Computed values

1. orthorhombic NiSi (nickel monosilicide) in #59: PBEsol+DMFT largest local d moment surviving at long times in the paramagnet 0.007 μ_B, instantaneous d-shell moment (maximum over sites) 0.968 μ_B, QP mass enhancement 1.113
2. tetragonal Mo₄W₅ in #139, ε_[110] = +4.5%, uniaxial: PBEsol mean atomic volume 15.9 Å3/atom